Compound & Symmetry & Case & Method & DOS within ~0.4 eV of E$_{F}$ [states/eV per atom] \\
\hline
Au$_{3}$Sb$_{2}$Sn$_{2}$ & C2/m, No. 12 & Li$_\text{Au}$ (7-fold site), 1 in 12 & LDA & 0.429 \\